Calculated properties

| compound | symmetry | system | functional | remark | result |
|---|---|---|---|---|---|
| tantalum | Im3̄m | vacancy-mediated Hf diffusion, on the Ta sublattice, in a pair with one Ta vacancy | r²SCAN | this method missed its lab check on differences between solutes | Q with thermal equilibrium vacancies 3.53 eV; diffusion activation energy at constant vacancy concentration 0.36 eV |
| niobium nitride | P6̄m2 | vacancy-mediated Sb diffusion, substitutional on the Nb site, paired with a Nb vacancy, chemical potentials limited by the elemental phases or spontaneous vacancy formation, competing compounds neglected | RPBE on r2SCAN geometries | the same calculation in r2SCAN missed its lab check; diffusion in real samples may be far faster | Ea for diffusion, equilibrium cv, Nb-rich 5.64 eV; Ea for diffusion, equilibrium cv, N-rich 3.73 eV |
| RuAl | Pm-3m | Sb migration by the vacancy mechanism, starting from Sb on Ru's site and a vacancy of Ru, whose lowest pair has Sb moved to Al's site, rich limits set by the pure elements or spontaneous vacancies, ignoring other compounds | RPBE on r2SCAN geometries | the same calculation in r2SCAN missed its lab check; may not be converged with the cell's size; an upper bound; diffusion in real samples may be far faster | Ea for diffusion, equilibrium cv, Ru-rich 3.67 eV; Ea for diffusion, equilibrium cv, Al-rich 2.40 eV |
| tantalum carbide | Fm3̄m | vacancy-mediated Ca diffusion, substitutional on the Ta site, paired with a Ta vacancy, chemical potentials limited by the elemental phases or spontaneous vacancy formation, competing compounds neglected | optB86b-vdW on r2SCAN geometries | the same calculation in r2SCAN missed its lab check; a saddle isn't fully relaxed; diffusion in real samples may be far faster | Ea for diffusion, equilibrium cv, Ta-rich 8.73 eV; Ea for diffusion, equilibrium cv, C-rich 8.13 eV |
| Ti₂AlC | P6₃/mmc | vacancy-mediated Sb diffusion, on the Al sublattice, in a pair with one Al vacancy | r²SCAN | this method missed its lab check; diffusion in real samples may be far faster | diffusion activation energy at the equilibrium vacancy concentration, bulk Al reference 3.70 eV |
| vanadium nitride | P6̄m2 | vacancy-mediated Si diffusion, substitutional on the N site, paired with a N vacancy, chemical potentials limited by the elemental phases or spontaneous vacancy formation, competing compounds neglected | optB86b-vdW on r2SCAN geometries | the same calculation in r2SCAN missed its lab check; a structure wasn't relaxed in its final electronic state; an upper bound; diffusion in real samples may be far faster | Ea for diffusion, equilibrium cv, V-rich 4.22 eV; Ea for diffusion, equilibrium cv, N-rich 6.96 eV |
| Ni₂Al₃ | P3̄m1 | vacancy-mediated W diffusion, substitutional on the Ni site, paired with a Ni vacancy, chemical potentials limited by the elemental phases or spontaneous vacancy formation, competing compounds neglected | PBEsol on r2SCAN geometries | the same calculation in r2SCAN missed its lab check; an upper bound; diffusion in real samples may be far faster | Ea for diffusion, equilibrium cv, Ni-rich 3.62 eV; Ea for diffusion, equilibrium cv, Al-rich 2.07 eV |
| tungsten disilicide | I4/mmm | vacancy-mediated Hf diffusion, substitutional on the W site, paired with a W vacancy, chemical potentials limited by the elemental phases or spontaneous vacancy formation, competing compounds neglected | PBEsol on r2SCAN geometries | the same calculation in r2SCAN missed its lab check; may not be converged with the cell's size; an upper bound; diffusion in real samples may be far faster | Ea for diffusion, equilibrium cv, W-rich 9.86 eV; Ea for diffusion, equilibrium cv, Si-rich 8.52 eV |